Calculated properties

Q: What does r2SCAN+rVV10 give for the (110) surface of InGa3As4 [P-43m] (ending in Ga2As2 over InGaAs2, from the bulk band edges)?
A: The IP is 5.18 eV.

Task: estimate the r2SCAN with HSE06 band edges result for Sb incorporated on the Te sublattice in ternary skutterudite Co2Ge3Te3 (18f (0.05, 0.6, 0.6), growth conditions giving the lowest defect formation energy) (remark: further charges may be stable).
Answer: formation energy at the VBM for charge state +1 0.62 eV and formation energy at the VBM for charge state -1 0.64 eV

Task: estimate the r2SCAN meta-GGA result for Al at infinite dilution in V3Te4 [C2/m, monoclinic] (remark: it replaces V; with a chemical potential of -0.92 eV for the replaced atom).
Answer: E_sol relative to the pure solute element -0.54 eV

Q: What does r2SCAN with HSE06 band edges give for In incorporated on the Cd sublattice in CsCdP3O9 [Pnma, orthorhombic] (under the most favorable growth conditions for the defect)?
A: The formation energy at the VBM for charge state +1 is -3.41 eV, the formation energy at the VBM for charge state 0 is 1.76 eV and the formation energy at the VBM for charge state -1 is 6.59 eV.

Q: What does r2SCAN+rVV10 give for InSb2Se4Br [C2/m, monoclinic]?
A: The ΔHf is -0.51 eV/atom.

Task: estimate the r2SCAN meta-GGA result for a (101)-oriented surface of scheelite-type HfSiO4 [I41/a, tetragonal] (HfO termination above O, from the bulk band edges).
Answer: IP 6.63 eV

Q: What does r2SCAN+rVV10 with HSE06 band edges give for P vacancy in Sr3ScP3 [P21/c] (site 4e at 0.38 0.08 0.66, in the growth that favours it most)?
A: The formation energy with the Fermi level at midgap is 0.73 eV.

Q: What does HSE06 hybrid DFT give for a (100)-oriented surface of Cs3SmP2S8 [P21/c, monoclinic] (Cs termination above S, from the bulk band edges) (remark: 4f levels left out)?
A: The conduction band minimum below the vacuum level is 1.72 eV.

Task: estimate the r2SCAN with HSE06 band edges result for a Se-on-Zn antisite in MgZn7Se8 [F-43m, cubic] (Wyckoff site 4b, x = 0.5, y = 0.5, z = 0.5).
Answer: PL FWHM (300 K, electron capture, initial charge +1) 0.35 eV

Q: What does r2SCAN with HSE06 band edges give for a Be self-interstitial in MgBeSe2 [I-42d, tetragonal] (under the most favorable growth conditions for the defect)?
A: The formation energy at the VBM for charge state +2 is -1.63 eV, the formation energy at the VBM for charge state +1 is 1.05 eV, the formation energy at the VBM for charge state 0 is 3.38 eV, the formation energy at the VBM for charge state -1 is 7.30 eV and the formation energy at the VBM for charge state -2 is 11.27 eV.

Task: estimate the r2SCAN meta-GGA result for a (001)-oriented surface of LaCuS2 [P21/c, monoclinic] (half a layer of S termination above Cu, from the bulk band edges).
Answer: IP 4.99 eV

Q: What does r2SCAN on a learned potential's paths give for diffusion of interstitial Y in Y2Al [Pnma, orthorhombic] (path: the easiest)?
A: The migration energy is 0.46 eV.

Task: estimate the r2SCAN+rVV10 result for Ga2AlTe3 [C2/m].
Answer: energy per unit area required to peel a layer from the bulk 14.0 meV/Å², E_exfoliation 56 meV per atom, monolayer E_vac − E_VBM 5.26 eV and electron affinity (EA) of a single layer 3.36 eV

Task: estimate the r2SCAN+rVV10 result for a (0001)-oriented surface of InSiTe3 [P-31m, trigonal] (3 Te termination above Si).
Answer: surface formation energy 0.14 J m-2

Q: What does r2SCAN+rVV10 give for the (100) surface of In7GaP8 [F-43m] (ending in half a plane of In over 4 P)?
A: The surface formation energy is 1.11 J m-2.

Task: estimate the r2SCAN meta-GGA result for a (010)-oriented surface of CuScW2O8 [P-1, triclinic] (half a layer of Cu termination above O, from the bulk band edges).
Answer: IP 5.68 eV

Task: estimate the r2SCAN with HSE06 band edges result for Li in an interstitial position in Th2O(PO4)2 [Cmce, orthorhombic] (remark: further charges may be stable).
Answer: number of unpaired electrons in the +1 charge state 0.00 and number of unpaired electrons in the 0 charge state 1

Q: What does HSE06 hybrid DFT give for Zn in an interstitial position in sapphire (Al2O3)?
A: The ε(2+/0) − Ev is 6.58 eV, the Ec − ε(2+/0) is 1.51 eV, the ε(0/2−) − Ev is 7.55 eV and the Ec − ε(0/2−) is 0.54 eV.

Task: estimate the r2SCAN+rVV10 with HSE06 band edges result for Sn incorporated on the In sublattice in BiIn2GaS6 [P21/m, monoclinic] (at (0.45, 0.25, 0.36), Wyckoff 2e, for the growth condition that minimizes the defect's E_f).
Answer: formation energy at the VBM for charge state +1 -1.39 eV and formation energy at the VBM for charge state -1 2.63 eV

Q: What does DD-RSH-CAM give for K incorporated on the Si sublattice in 4H-SiC [P63mc, hexagonal] (2a (0, 0, 0))?
A: The ε(2−/3−) − Ev is 2.67 eV and the Ec − ε(2−/3−) is 0.69 eV.

Q: What does r2SCAN meta-GGA give for Ta at infinite dilution in ThPtGa [P-62m, hexagonal] (remark: it replaces Th; with a chemical potential of -1.4 eV for the replaced atom)?
A: The E_sol relative to the pure solute element is 1.22 eV.

Q: What does HSE06 hybrid DFT give for a (110)-oriented surface of Sr-hardystonite (Sr2ZnSi2O7) (Sr termination above 2 O, from the bulk band edges)?
A: The IP is 6.09 eV.

Q: What does r2SCAN with HSE06 band edges give for C incorporated on the P sublattice in Mg3Si6P8 [P4332, cubic] (8c lattice site at (0.35, 0.35, 0.35) in reduced coordinates)?
A: The number of unpaired electrons in the +1 charge state is 0.00, the number of unpaired electrons in the 0 charge state is 1 and the number of unpaired electrons in the -1 charge state is 0.00.

Task: estimate the r2SCAN meta-GGA result for the (110) surface of Mg2(BO3)F [Pnma] (ending in half a plane of O2F2 over Mg, from the bulk band edges).
Answer: conduction band minimum below the vacuum level 0.77 eV

Task: estimate the HSE06 hybrid DFT result for a (001)-oriented surface of Lu2Ti2O7 [C2/m, monoclinic] (half a layer of O termination above Ti, from the bulk band edges).
Answer: conduction band minimum below the vacuum level 2.92 eV

Q: What does HSE06 hybrid DFT give for a Sr-on-Ti antisite in SrTiO3 [P4mm, tetragonal] (remark: further charges may be stable; By its imaginary polar vibration the perfect crystal would distort at 0 K, and these numbers are for the undistorted form)?
A: The ε(−/2−) − Ev is 0.57 eV and the Ec − ε(−/2−) is 2.79 eV.

Task: estimate the r2SCAN meta-GGA result for a statistically disordered mixed crystal of Ni3Ge0.5Sn0.5 [Pm-3m, cubic].
Answer: ΔHf -0.17 eV/atom

Q: What does HSE06 hybrid DFT give for a (100)-oriented surface of In4As3P [Pmm2, orthorhombic] (In2As2 termination above In2AsP, from the bulk band edges)?
A: The conduction band minimum below the vacuum level is 4.64 eV.

Q: What does r2SCAN+rVV10 with HSE06 band edges give for an Al monovacancy in Al2TeSe2 [I41md, tetragonal] (under the most favorable growth conditions for the defect)?
A: The formation energy at the VBM for charge state +3 is 2.61 eV, the formation energy at the VBM for charge state +2 is 2.05 eV, the formation energy at the VBM for charge state +1 is 1.73 eV, the formation energy at the VBM for charge state 0 is 2.34 eV, the formation energy at the VBM for charge state -1 is 3.22 eV and the formation energy at the VBM for charge state -2 is 5.21 eV.

Q: What does r2SCAN+rVV10 with HSE06 band edges give for Sn incorporated on the In sublattice in CuInGeSe4 [I-4, tetragonal]?
A: The zero-phonon line (ZPL) for hole capture at q = 0 is 1.28 eV, the reorganization energy for hole capture by the q = 0 defect is 0.34 eV, the ⟨ħω⟩ (h⁺ capture, initial q = 0) is 19 meV, the Huang–Rhys factor (lower bound) for hole capture in the 0 charge state is 17.7, the classical energy barrier for hole capture by multiphonon emission at charge 0 is 0.65 eV and the PL peak position for radiative hole capture by the 0 charge state is 0.94 eV.

Q: What does r2SCAN+rVV10 give for BiScS2 [C2/c, monoclinic]?
A: The average volume per atom is 24.4 Å3/atom.

Q: What does r2SCAN+rVV10 with HSE06 band edges give for Te vacancy in InGa2Te3 [C2/m] (site 4i at 0.47 0 0.68, in the growth that favours it most)?
A: The formation energy with the Fermi level at midgap is 1.28 eV.